Simulation summary

Crystal & Space group & Method & Result \\
\hline
rhombohedral Rb4NaPa3Se8 & R-3m, #166 & r2SCAN+rVV10 & electric field gradient (EFG) Vzz at sodium nuclei 0.23 ×10²¹ V/m²; electric field gradient asymmetry η at the sodium nucleus 0.21; magnitude of the Na quadrupole coupling constant 0.566 MHz; highest nuclear quadrupole resonance frequency of sodium 0.285 MHz \\
Ti3Co2Ir & P4/mmm & DFT-r2SCAN & electric field gradient (EFG) Vzz at cobalt nuclei 1.78 ×10²¹ V/m²; electric field gradient asymmetry η at the cobalt nucleus 0.00; magnitude of the Co quadrupole coupling constant 18.1 MHz; highest nuclear quadrupole resonance frequency of cobalt 3.87 MHz \\